BaMnS3 (P63/mmc, no. 194), treated as non-magnetic
functional: PBEsol+SOC
mean density of states in a window of roughly ±0.2 eV centred on E_F: 1.017 states/eV per atom

alpha-W
functional: GGA-PBEsol
mean density of states in a window of roughly ±0.2 eV centred on E_F: 0.454 states/eV per atom
average Fermi velocity: 8.376 10⁵ m/s
Hill shear modulus: 157.1 GPa
Young's modulus E in the Hill approximation: 407.7 GPa
C11: 568.1 GPa
C12: 219.1 GPa
experiment: shear modulus 160 GPa (isotropic-solid value), Young's modulus 400 GPa (wire), C11 523 GPa (bcc, single crystal, 298 K), C12 200 GPa (single crystal, 298 K)

FePtPdNi (R3m, no. 160)
functional: vdW-DF-cx
mean density of states in a window of roughly ±0.2 eV centred on E_F: 0.986 states/eV per atom
average Fermi velocity: 3.470 10⁵ m/s
spin polarization P close to the Fermi level: -47.18 %
maximum spin magnetic moment on a single atom: 2.807 μ_B

Pt2Ni2GeSi3 (Pm, no. 6)
functional: WC
mean density of states in a window of roughly ±0.2 eV centred on E_F: 0.354 states/eV per atom

LiIr2Sn (Fm-3m, no. 225)
functional: DFT-LDA
mean density of states in a window of roughly ±0.2 eV centred on E_F: 0.273 states/eV per atom
average Fermi velocity: 9.161 10⁵ m/s

NiAs-type MoN, P = 10 GPa
functional: PBEsol+SOC
mean density of states in a window of roughly ±0.2 eV centred on E_F: 0.469 states/eV per atom
average Fermi velocity: 6.916 10⁵ m/s

MoIr (Pm-3m, no. 221)
functional: WC
mean density of states in a window of roughly ±0.2 eV centred on E_F: 1.946 states/eV per atom
average Fermi velocity: 3.949 10⁵ m/s

Li2PbNAs (P4/mmm, no. 123), -1% equibiaxial strain in (001)
functional: GGA-PBE
mean density of states in a window of roughly ±0.2 eV centred on E_F: 0.556 states/eV per atom
elastic strain energy: 1.670 meV atom⁻¹
average in-plane normal stress (+ tensile, − compressive): -1.477 GPa

Ti2Te3S, sheet
functional: GGA-PBEsol
mean density of states in a window of roughly ±0.2 eV centred on E_F: 0.649 states/eV per atom

Si2GeSn (R3m, no. 160), -1.5% [11-20] uniaxial strain, lateral dimensions fixed
functional: GGA-PBEsol
mean density of states in a window of roughly ±0.2 eV centred on E_F: 0.075 states/eV per atom
elastic strain energy: 2.167 meV atom⁻¹
σ (uniaxial, tension positive): -1.828 GPa

ZrTi3Si2Ge2 (Pm, no. 6), -1.6% equibiaxial strain in (010)
functional: r²SCAN
mean density of states in a window of roughly ±0.2 eV centred on E_F: 0.393 states/eV per atom
elastic strain energy: 7.575 meV atom⁻¹
average in-plane normal stress (+ tensile, − compressive): -4.687 GPa

MnFePtPd (Pmmm)
functional: GGA-PBEsol
remark: not the ground state
mean density of states in a window of roughly ±0.2 eV centred on E_F: 1.108 states/eV per atom
average Fermi velocity: 3.103 10⁵ m/s
spin polarization P close to the Fermi level: -41.82 %
maximum spin magnetic moment on a single atom: 3.479 μ_B